{"formula": "adatom of fluorine on the (111)-oriented palladium surface", "case": "the most weakly bound atom of an adsorbed layer of 10.1 F atoms/nm² (6 per cell), with the others left on the surface, most stable site", "xc": "rev-vdW-DF2", "remark": "metastable, as a structure with a displaced host atom lies lower", "wavenumber ν̃ of the lowest of three localised fluorine vibrations in a static lattice [1/cm]": 52, "ν_mid(F) (middle of 3 modes, fixed host) [1/cm]": 209, "vibrational wavenumber of F in the frozen host (highest of its three modes) [1/cm]": 341}
{"formula": "In2O3 with an amorphous structure", "case": "In atom (bonded to 7 O; 3.89 Å from the defect) at an O vacancy holding one H (charge -1; as H on metal; the missing O was bonded to 3 In; nearest metals In at 1.7 Å, In at 1.9 Å, In at 2.2 Å, In at 3.3 Å and In at 3.7 Å)", "xc": "LAK on r2SCAN geometries", "remark": "such values missed their lab check, which had only other elements; a learned potential made the glass; the structure isn't a minimum in HSE06; it may ionize in a larger cell; metals trap two of the electrons, and in HSE06 such forms are almost never as stable as charge +1; the sign means little, as η is near 1", "¹¹⁵In quadrupole coupling C_Q (eQV_zz/h) [MHz]": 141}
{"formula": "amorphous In-Ga mixed oxide with a molar In-to-Ga ratio of 3:1", "case": "In atom (bonded to 6 O; 3.30 Å from the defect) at an O vacancy (charge +2; the missing O was bonded to 3 In and 1 Ga; nearest metals In at 1.9 Å, In at 2.2 Å, Ga at 2.4 Å, In at 2.6 Å and In at 3.3 Å)", "xc": "r2SCAN", "remark": "such values missed their lab check, which had only other elements; a learned potential made the glass", "¹¹⁵In quadrupole coupling C_Q (eQV_zz/h) [MHz]": 298, "asymmetry parameter η of the electric field gradient tensor": 0.87}
{"formula": "SiO2-capped Si0.5Ge0.5(001) pseudomorphically strained to silicon", "case": "O atom (bonded to 2 Si at 1.64 to 1.65 Å with an angle of 157°; 2.6 Å from the defect's centre; 2.2 Å into the amorphous SiO2 from the interface) at an O vacancy (charge 0; 3.0 Å into the amorphous SiO2 from the interface) in a stack", "xc": "r2SCAN ΔSCF on HSE06 geometries", "remark": "atoms' shifts narrowly missed their lab check; one small model of the interface; the alloy is an ordered stand-in", "O 1s core-level shift with respect to the mean binding energy in the interior of a-SiO2 without the defect [eV]": -0.43}
{"formula": "unmodified anatase TiO2(001)", "case": "etch step *TiF2 + HF(g) → *TiF2-F + H (on 1 F) (HF splitting its H-F bond; once the site has reacted with 2 HF), 1.28 nm² cell", "xc": "r2SCAN+rVV10", "remark": "not checked against measurements; a barrierless path may exist; a higher saddle may lie on the way; a lower path may exist; other bonds change too; the product isn't quite the equation's; the saddle may be that of another motion; the surface is metastable, as it has a lower form", "backward reaction barrier [eV]": 1.40}
{"formula": "a free-standing (-111) film of 6 cation layers cut from monoclinic (P21/c) Hf0.5Zr0.5O2", "case": "Hf and Zr in alternate planes, bare, doped with 1 Be for Hf and 1 O vacancy per 44 Å² cell, dopants in the second cation layer", "xc": "PBEsol on r2SCAN+rVV10 geometries", "remark": "the same calculation in r2SCAN+rVV10 missed its lab check; includes a move of the O vacancy to the surface", "E_seg(Be) vs. slab center, negative means segregation is favored [eV per Be]": -0.575}
{"formula": "tantalum disilicide", "sg": "P6222", "case": "Zr diffusion via vacancies, on Ta's site, paired with a vacancy of Ta, rich limits set by the pure elements or spontaneous vacancies, ignoring other compounds", "xc": "PBEsol on r2SCAN geometries", "remark": "the same calculation in r2SCAN missed its lab check; an upper bound; diffusion in real samples may be far faster", "Q with thermal equilibrium vacancies (Ta-rich limit) [eV]": 8.84, "Q with thermal equilibrium vacancies (Si-rich limit) [eV]": 7.10}
{"formula": "vanadium disilicide", "sg": "P6222", "case": "isolated [2-1-10] wire in vacuum, 0.65 nm in diameter,, 12 atoms per repeat, as V4Si8", "xc": "r2SCAN", "remark": "partly reconstructed from the ideal cut; magnetic here, unlike the bulk, perhaps spuriously; functionals differ widely on its moments; another spin state competes", "minimum local magnetic moment (negative if antiparallel to the largest) [μ_B]": -0.81, "sum of local magnetic moments per 12-atom cell [μ_B]": 2.92}
{"formula": "In2O3 (cubic, Ia-3) with a substitutional Ce content of 9.5×10²⁰/cm³ (3.12% of In lattice sites)", "case": "periodic array of neutral dopants, site beside 6 O, at the undoped r2SCAN lattice, site symmetry 2, no spin-orbit coupling", "xc": "r2SCAN", "remark": "not checked against measurements; another form is close in energy, and other methods may prefer it; dopant states pin the Fermi level, so the carrier count is an estimate", "spectral weight kept by the unfolded band (conduction band, at the level that 0.5 electrons per dopant would reach) [%]": 74, "share of the band on Ce (conduction band, at the level that 0.5 electrons per dopant would reach) [%]": 15, "share of the band on the replaced atom before doping (conduction band, at the level that 0.5 electrons per dopant would reach) [%]": 1.8}
{"formula": "a-HfO2/1L-WSe2 heterostructure", "case": "O atom (bonded to 3 Hf at 1.98 to 2.15 Å; 5.1 Å from the defect's centre; 3.3 Å into the amorphous HfO2 from the interface) at a Se vacancy with added 2 F (charge 0; 1.3 Å into the monolayer WSe2 from the interface) in a stack", "xc": "HSE06 ΔSCF on HSE06+D3(BJ) geometries", "remark": "atoms' shifts narrowly missed their lab check; one small model of the interface", "defect-induced shift in the O 1s binding energy of the same atom [eV]": -0.58}
{"formula": "gas-phase dissociative ionization e⁻ + SbH2(OtBu) → SbH(OtBu)⁺ + H + 2 e⁻", "xc": "B2GP-PLYP-D3(BJ)//ωB97X-D3(BJ)", "remark": "not checked against measurements", "thermochemical threshold E_th(0 K) [eV]": 9.94}
{"formula": "atomic F adsorbed on Si-terminated C54-TiSi2(111) precovered with 13.2 F per nm²", "case": "1.36 nm² cell", "xc": "r2SCAN+rVV10//rev-vdW-DF2", "remark": "the same calculation in rev-vdW-DF2 missed its lab check on clean surfaces; the surface itself rearranges; the layer rearranges into a lower form than its reference; the layer has a lower arrangement that the search missed; the search may have missed a lower arrangement of the layer; may include a further rebuilding of the surface; the layer is metastable", "energy of adsorption (negative = exothermic) [eV]": -6.00}
{"formula": "clean ZrN(100) surface", "case": "etch step ClF3(g) → Cl (on 1 Zr) + 3 F (each on 1 Zr) (ClF3 breaking its Cl-F bond), 1.36 nm² cell", "xc": "rev-vdW-DF2//r2SCAN+rVV10", "remark": "not checked against measurements", "reaction energy relative to the separated reactants [eV]": -14.96}
{"formula": "post-reaction complex of the gas-phase protolysis NiCl2 + HI → NiClI + HCl", "case": "triplet", "xc": "PW6B95-D3(BJ)//ωB97X-D3(BJ)", "remark": "not checked against measurements", "enthalpy relative to the separated reactants at 298 K [kJ mol⁻¹]": -53.3}
{"formula": "amorphous 2:3:1 indium-gallium-zinc oxide", "case": "Ga atom (bonded to 5 O; 3.07 Å from the defect) at an O vacancy (charge +2; the missing O was bonded to 1 In and 2 Ga; nearest metals Ga at 2.0 Å, In at 2.0 Å, Ga at 3.0 Å, Ga at 3.1 Å and Ga at 3.5 Å)", "xc": "r2SCAN", "remark": "such values missed their lab check; a learned potential made the glass", "⁷¹Ga NMR quadrupolar coupling parameter C_Q [MHz]": -11.7, "asymmetry parameter η of the electric field gradient tensor": 0.45}
{"formula": "amorphous In-Zn mixed oxide with a molar In-to-Zn ratio of 5:1", "case": "In atom (bonded to 5 O at 2.01 to 2.26 Å), defect-free, quenched sample 5", "xc": "HSE06 on r2SCAN geometries", "remark": "such values missed their lab check, which had only other elements; a learned potential made the glass; the sign means little, as η is near 1", "¹¹⁵In quadrupole coupling C_Q (eQV_zz/h) [MHz]": 260}